Calculated properties

| Formula | Symmetry | System | expt. | Method | Computed band gap [eV] |
|---|---|---|---|---|---|
| hexagonal CaZnOS (calcium zinc oxysulfide) | P6₃mc | (112̄0) facet, 7.5 Å film | bulk CaZnOS (hexagonal, P63mc): band gap 3.7 eV | HSE06 | 4.0 |